wurtzite zinc(II) oxide [P6<sub>3</sub>mc], As<sub>O</sub>, charge -1, atom: Zn with 3 O at 1.99 Å and 1 As at 2.28 Å, 2.3 Å from the defect by DFT (r2SCAN) → Bader charge of Zn (ground state) 1.03 e, change in the Bader charge of Zn (from the perfect crystal) -0.24 e
a-InGaZnO<sub>4</sub> with OH coverage of 6.9 nm⁻², surface Zn atom (bonded to 3 O, and to Cl of the adsorbate; 0.9 Å below the adsorbate-free surface's top heavy atom) beside intact adsorbed TaCl5, 0.86 nm⁻² coverage by r2SCAN on r2SCAN+rVV10 geometries (remark: one small patch, and a learned potential made the glass; the surface is metastable, as it has a lower form; at best metastable, as a reacted form is lower; a bond of the surface opens) → Bader charge of Zn (ground state) 1.28 e, Bader charge of Zn (with the core hole, counting its charge) 1.87 e